DFT results

We ran r2SCAN on a neutral cobalt-on-silicon antisite defect in Mn2CoSi [I4/mmm, tetragonal] (32-atom host supercell) and found that its spin polarization near the Fermi level is -4.05 % and its largest local magnetic moment (spin contribution) is 3.188 μB.
When Hf4NbMoC2N4 [P1, triclinic] is calculated with r2SCAN+SOC (remark: doubtful: it includes the strain energy of another functional's geometry), the alloy formation enthalpy from the Amm2 parent compounds Hf4NbMoN6 and Hf4NbMoC6 is -9.388 meV/atom.
When a neutral palladium-site vacancy (site 1 of 3) in Pd5Sn [Cmmm, orthorhombic] (36-atom host supercell) is calculated with HISS, the density of states within about 0.4 eV of the Fermi energy is 0.341 states/eV per atom.
We ran PBEsol on LiCu2Si [Fm-3m, cubic] and found that its density of states within about 0.2 eV of the Fermi energy is 0.220 states/eV per atom and its average band velocity magnitude at EF is 10.78 10⁵ m/s.
We ran PBEsol on a neutral magnesium-site vacancy (site 1 of 2) in Mg5ZnO6 [R32, rhombohedral] (48-atom host supercell) and found that its net spin magnetic moment per cell is 0.000 μB and its largest local magnetic moment (spin contribution) is 0.243 μB.
When Mg2AgAuIn2Te6 [P1] is calculated with r2SCAN, the formation energy per atom is -0.56 eV per atom.
When Fe2CoRu5Ga8 [I4/mmm] is calculated with MACE-MPA-0 (machine-learned potential), the highest zone-center phonon frequency of the computed cell is 225.8 1/cm and the alloy formation enthalpy from the P4/mmm parent compounds FeCo3Ga4 and FeRu3Ga4 is 0.852 meV/atom.
We ran r2SCAN on a neutral yttrium-site vacancy (site 1 of 3) in Y5Pd4Ga [P4/mmm, tetragonal] (40-atom host supercell) and found that its mean outward NN displacement Δr around the defect is 0.234 Å and its maximum atomic displacement in the host lattice is 0.506 Å.
We ran PBEsol on Nb substituting for Cu in triclinic CuWO4 [P-1] (1 in 4) (remark: not the ground state) and found that its lattice constant a is 4.676 Å, its length of lattice vector b is 4.942 Å, its c-axis length is 5.774 Å, its ⟨dNN⟩ (dopant site, 4-fold coordination) is 1.984 Å and its change in average atomic volume is 0.546 %.
We ran r2SCAN+SOC on Ti2NbRu3 [P4/mmm, tetragonal] and found that its density of states within about 0.2 eV of the Fermi energy is 0.523 states/eV per atom.
We ran WC on PdSi2P3 [Imm2, orthorhombic] and found that its density of states within about 0.4 eV of the Fermi energy is 0.154 states/eV per atom.
We ran SOGGA11 on a neutral Br vacancy in Cs2NaAsBr6 [Fm-3m] (30-atom cell) and found that its calculated largest energy gap near the Fermi level is 1.639 eV and its calculated electronic gap between occupied and empty levels is 0.195 eV.